DFT results

AgAl2CuS4 in I-4, No. 82
functional: AFQMC on cohesion (with the RPA's size correction)
AFQMC atomization energy per atom: 4.20 eV per atom
ratio of the correlation contribution to the total cohesive energy: 38 %